PET-OMat-S (machine-learned potential) predicts that WSiC2 (P3m1) has a lowest optical-branch frequency at the BZ center (negative for an imaginary mode) of 143.5 cm-1.
PET-OMat-S (machine-learned potential) predicts that zinc-blende AsGa (No. 216) has a bulk modulus K of 59 GPa. In the lab, it shows a bulk modulus of 74.7 GPa.
RPBE predicts that the (10-10) surface of 2H-SiC (P63mc) (5.3 Å film, hydrogen-capped) has an ionization energy of 5.0 eV.
LDA gives Ta(i)⁰ in ordered Ta0.75Nb0.25NO (No. 8) (36 atoms per supercell) (remark: doubtful: the moment doesn't fit the electron count, so bands are partly filled on this k-mesh) a net spin magnetisation per cell of 0.735 μB and a maximum site-projected spin moment of 0.190 μB.